{"formula": "Sb3Te2", "sg": "P-3m1", "case": "(10-12) surface", "xc": "r²SCAN", "remark": "perhaps lowered by a distortion", "surface energy [J/m²]": 0.31}
{"formula": "ilmenite-type MgGeO3", "sg": "R-3", "xc": "r²SCANh", "magnetic moment [μB per atom]": 0.00}
{"formula": "rhombohedral Er1 Li1 S2(0001) surface", "sg": "R3̄m, rhombohedral", "xc": "r²SCAN", "remark": "may be polar", "surface energy [J/m²]": 1.39}
{"formula": "rhombohedral Cu3 Se3 Sr1", "sg": "R3̄, rhombohedral", "xc": "r²SCAN+rVV10", "density [g/cm³]": 5.75, "energy above competing phases [meV/atom]": 60, "cohesive energy [eV/atom]": 3.96, "states at Fermi level [per eV per atom]": 0.56}
{"formula": "B2 ScRh", "sg": "Pm3̄m, cubic", "xc": "r²SCAN", "density [g/cm³]": 7.42, "energy above competing phases [meV/atom]": -132, "cohesive energy [eV/atom]": 5.80, "states at Fermi level [per eV per atom]": 0.27}
{"formula": "Ag4Mo5O17", "sg": "P-1", "xc": "HSE06", "calculated least direct gap [eV]": 3.27, "density [g/cm³]": 5.25, "energy above competing phases [meV/atom]": -6}
{"formula": "cubic Ac1 Ga1 O3(210) surface", "sg": "Pm3̄m, cubic", "xc": "r²SCAN", "surface energy [J/m²]": 1.37}
{"formula": "monoclinic Ba1 Mn3 O6", "sg": "C2/m, monoclinic", "xc": "r²SCAN", "remark": "the magnetic order is undecided", "largest atomic moment [μB]": 3.17, "magnetisation [T]": 0.39, "size of the spin polarisation at Fermi level [%]": 34, "lead of parallel spins over the best other order [meV per magnetic atom]": -21}